DFT results

non-crystalline InGaZnO4 formed by cooling at 270 kelvin per picosecond, O atom (bonded to 1 In and 2 Ga; to 2 In and 1 Ga without the defect; 2.38 Å from the defect) at an O vacancy (charge +2; the missing O was bonded to 1 In and 2 Ga; nearest metals Ga at 1.6 Å, Ga at 2.1 Å, In at 2.3 Å, In at 3.3 Å and Zn at 3.6 Å) by LAK on r²SCAN geometries (remark: such values missed their lab check; a learned potential made the glass; includes a lasting rearrangement of the glass) => quadrupole coupling C_Q of ¹⁷O 3.72 MHz